Simulation summary

Crystal & Space group & Functional & Result \\
\hline
Cd6S2Se3Te & #8 & evGW@r2SCAN & calculated Eg 1.4 eV \\
Ir7Sb & #225 & PBEsol & bulk elastic modulus 337 GPa \\